DFT results

a-SiO2 with an OH site density of 4.1 sites/nm², reaction O-H* + Si(OH)(OtBu)3 → O-Si(OH)(OtBu)2* + tBuOH (Si(OH)(OtBu)3 = tris(tert-butoxy)(hydroxy)silane), supercell area of 1.45 nm²
functional: r²SCAN+rVV10
remark: one patch of a glass that a learned potential made; the slab has a lower form
Bader charge of the reacting H atom at the transition state: 0.65 e
Bader charge of the reacting Si atom at the transition state: 3.32 e

amorphous HfO2 with 6.7 OH per nm², reaction [C6H5N]H* + Hf(NMe2)4 → [C6H5N]Hf(NMe2)3* + HNMe2 (Hf(NMe2)4 = tetrakis(dimethylamido)hafnium) at a full inhibitor layer of aniline (bound by aniline + OH* → C6H6N* + H2O; 4.2 per nm²), 1.19 nm² cell
functional: r²SCAN+rVV10
remark: an unconfirmed saddle; one patch of a glass that a learned potential made
Bader charge of the reacting H atom at the transition state: 0.46 e
Bader charge of the reacting Hf atom at the transition state: 2.42 e